Calculated properties

Task: estimate the r2SCAN+rVV10 result for one lead atom on free-standing graphene with a six-atom hole (one ring) whose 6 rim atoms each carry one hydrogen atom (saddle-point geometry for through-sheet diffusion).
Answer: sheet distortion energy (E_dist) 2.36 eV

Q: What does r2SCAN+rVV10 give for a single He atom on a freestanding 1H-MoS₂ monolayer with one S vacancy in the top surface (TS geometry for crossing the membrane)?
A: The E_def(sheet) is 1.10 eV, the net spin magnetic moment μs is 0.00 μB, the size of the largest atomic moment that opposes the main one (in its PAW sphere) is 0.39 μB and the size of the largest atomic moment (in its PAW sphere) is 0.48 μB.

Q: What does r2SCAN+rVV10 give for single hafnium adatom on a suspended hexagonal SiO₂ bilayer without defects (saddle-point geometry for through-sheet diffusion)?
A: The sheet distortion energy (E_dist) is 7.70 eV.

Q: What does r2SCAN+rVV10 give for one V atom on defect-free freestanding single-layer 1T-SnS₂ (saddle-point geometry for through-sheet diffusion)?
A: The sheet distortion energy (E_dist) is 6.72 eV.

Task: estimate the r2SCAN+rVV10 result for one Pd atom on defect-free freestanding single-layer 1T-TiS₂ (saddle-point geometry for through-sheet diffusion).
Answer: sheet distortion energy (E_dist) 2.52 eV

Q: What does r2SCAN+rVV10 give for one Ga atom on a perfect GaSe monolayer without a substrate (saddle-point geometry for through-sheet diffusion)?
A: The sheet distortion energy (E_dist) is 3.82 eV.

Task: estimate the r2SCAN+rVV10 result for one Ni atom on suspended single-layer 1H-MoS₂ with a pair of neighbouring V_S in the upper face (saddle-point geometry for through-sheet diffusion) (remark: the top is a crossing of two electronic states).
Answer: sheet distortion energy (E_dist) 5.23 eV

Q: What does rev-vdW-DF2 give for Na single atom on pristine 1H-phase NbS₂ monolayer, free-standing (saddle-point geometry for through-sheet diffusion)?
A: The sheet distortion energy (E_dist) is 4.89 eV.

Q: What does rev-vdW-DF2 give for Co single atom on pristine 1H-phase NbS₂ monolayer, free-standing (saddle-point geometry for through-sheet diffusion)?
A: The sheet distortion energy (E_dist) is 3.07 eV.

Q: What does r2SCAN+rVV10 give for a single Au atom on unsupported pristine monolayer hexagonal BN at 6% equibiaxial tensile strain (saddle-point geometry for through-sheet diffusion)?
A: The sheet distortion energy (E_dist) is 7.87 eV.

Q: What does r2SCAN+rVV10 give for one Nb atom on free-standing graphene with a divacancy whose 4 rim atoms each carry one H (at the transition state for passing through)?
A: The sheet distortion energy (E_dist) is 8.59 eV.

Task: estimate the r2SCAN+rVV10 result for one K atom on free-standing monolayer 1H-WSe2 with one Se vacancy in the upper face (at the transition state for passing through).
Answer: sheet distortion energy (E_dist) 6.33 eV